First-principles data

formula  case  method  remark  result
N substituting for O near the a-Al<sub>2</sub>O<sub>3</sub>/a-InGa<sub>3</sub>Zn<sub>2</sub>O<sub>8</sub> interface  site with 2 Ga and 2 Zn neighbors in amorphous InGa<sub>3</sub>Zn<sub>2</sub>O<sub>8</sub>, 2.5 Å away from interface 1  HSE06  one site in one model; a metastable level; the glass itself may hold the carrier; includes a wider rearrangement of the stack; not converged with the cell's size; an unsure charge correction; this method missed its lab check  E<sub>t</sub> − E<sub>v</sub> (+4/+3), a-Al<sub>2</sub>O<sub>3</sub> 2.14 eV; trap level (+4/+3) below E<sub>C</sub> of a-Al<sub>2</sub>O<sub>3</sub> 3.29 eV; E<sub>t</sub> − E<sub>v</sub> (+3/+2), a-InGa<sub>3</sub>Zn<sub>2</sub>O<sub>8</sub> 1.98 eV; trap level (+3/+2) below E<sub>C</sub> of a-InGa<sub>3</sub>Zn<sub>2</sub>O<sub>8</sub> 0.88 eV; E<sub>t</sub> − E<sub>v</sub> (+3/+2), a-Al<sub>2</sub>O<sub>3</sub> 1.74 eV; trap level (+3/+2) below E<sub>C</sub> of a-Al<sub>2</sub>O<sub>3</sub> 3.70 eV
V_O complex with 2 N replacing 2 neighboring O, near the a-Al<sub>2</sub>O<sub>3</sub>/a-SiO<sub>2</sub> interface  depth in a-Al<sub>2</sub>O<sub>3</sub> = 1.2 Å, relative to interface 1  r2SCAN  one site in one model; the glass itself may hold the carrier; includes a wider rearrangement of the stack; an unsure charge correction; the same calculation in HSE06 missed its lab check  E<sub>t</sub> − E<sub>v</sub> (-1/-2), a-Al<sub>2</sub>O<sub>3</sub> 3.52 eV; E<sub>t</sub> − E<sub>v</sub> (-2/-4), a-Al<sub>2</sub>O<sub>3</sub> 4.07 eV